crystal & space group & system & experiment & theory & remark & result \\
\hline
δ-chromium metal & - & Pb$_\text{Cr}$ (14-fold site), on 1 of 32 sublattice sites & - & HISS & - & N(E) within ~0.4 eV of E$_F$ 0.430 states/eV per atom \\
CaMo$_6$Te$_6$ & P$\bar{6}$ & neutral Va$_\text{Te}$ (site 1 of 2), 26-atom simulation cell, with respect to the elemental phases & - & optB88-vdW & doubtful: it includes the strain energy of another functional's geometry & E$_f$ 2.42 eV \\
Cs2Rb2HgBi2 & R-3m & (11-20) surface, 15.9 Å film & - & LDA & - & CBM depth below vacuum 2.74 eV \\
Sr$_2$TeBr$_2$ & P$\bar{3}$m1 & neutral Va$_\text{Br}$, supercell of 30 atoms & - & HSE06+D3(BJ) & - & theoretical max. energy gap near E$_F$ 2.494 eV; theoretical E$_{LUMO}$ − E$_{HOMO}$ 0.972 eV; total spin magnetic moment of the cell 1 Bohr magnetons; maximum site-projected spin moment 0.036 Bohr magnetons \\
Cu3Au-type MnPt$_3$ & - & - & saturation moment per atom = 1.01 μB (Cu3Au type, 0 K, ordered state) & LDA & - & magnetization M 1.02 μB per atom \\
orthorhombic bismuth manganese trioxide & - & (001)-oriented surface, 10.8 Å thick layer & - & r2SCAN & - & maximum site-projected spin moment 3.466 Bohr magnetons \\
MnSn2SbO8 & Cmmm & Al substituting for Sn, 1 in 4 & - & r2SCAN & - & cell parameter a 6.449 angstrom; b 6.613 angstrom; lattice parameter c 6.187 angstrom; avg. dopant–NN distance (6 neighbors) 1.954 angstrom; relative change in mean atomic volume -4.193 % \\
triiron aluminide (Fe$_3$Al) & P6$_3$/mmc & (10$\bar{1}$1)-oriented surface, 9.0 Å thick layer & - & PBEsol & - & N(E) within ~0.2 eV of E$_F$ 0.983 states/eV per atom; spin polarization near the Fermi level -31.50 %; maximum site-projected spin moment 2.510 Bohr magnetons \\
Fe13Co3 & P4/mmm & neutral Fe-on-Co antisite (site 1 of 3), 32-atom cell & - & r2SCAN & - & N(E) within ~0.4 eV of E$_F$ 0.568 states/eV per atom; spin polarization near the Fermi level -50.68 %; total spin magnetic moment of the cell 80.42 Bohr magnetons; maximum site-projected spin moment 2.856 Bohr magnetons \\
MgCdHg2Te4 & R3m & (11-20) surface, 9.2 Å film & - & HSE06 & - & CBM depth below vacuum 3.84 eV \\
Y$_2$Pt$_6$Al & C2/m & (001)-oriented surface, 12.0 Å thick layer & - & EV93 & - & N(E) within ~0.2 eV of E$_F$ 0.453 states/eV per atom \\
scandium orthotantalate (ScTaO$_4$) & P2/m & - & - & MACE-MPA-0+D3(BJ) (machine-learned potential) & - & formation enthalpy -3.18 eV/atom \\
PdNiIn2Bi & P3m1 & (11-20) surface, 8.9 Å film & - & HSE06 & - & N(E) within ~0.2 eV of E$_F$ 0.319 states/eV per atom \\
ThPtAl & P-62m & - & - & r2SCAN+SOC & - & N(E) within ~0.2 eV of E$_F$ 0.386 states/eV per atom \\
NiTeO$_2$ & P1 & neutral Va$_\text{Ni}$ (site 4 of 4), supercell of 32 atoms & - & r2SCAN & - & total spin magnetic moment of the cell 2 Bohr magnetons; maximum site-projected spin moment 1.427 Bohr magnetons \\
SrHfP$_2$ & R3m & neutral Li$_\text{i}$, supercell of 28 atoms & - & TASK & - & N(E) within ~0.4 eV of E$_F$ 0.153 states/eV per atom \\